interstitial hydrogen near the HfSiO₄/Si(001) heterointerface (0.1 Å into the Si from interface 2, the lower (001) face of Si against HfSiO4, bonded to 1 O at charge +1, bonded to 1 Si at charge -1) was studied in TASK (remark: one site in one model; shallow levels aren't counted; its rebonding leaves an atom further out short of a bond), where its energetically favored charge state with EF at the VBM of silicon equals 1 e and its stable charge q with the Fermi energy at the bottom of the Si conduction band equals -1 e.

substitutional N_Si near the interface of SiO₂ with an Si(001) substrate (d = 2.9 Å into Si from interface 2, 4 bonded Si neighbours) was studied in HSE06 (remark: one site in one model; shallow levels aren't counted), where its energetically favored charge state with EF at the VBM of silicon equals 1 e and its stable charge q with the Fermi energy at the bottom of the Si conduction band equals -1 e.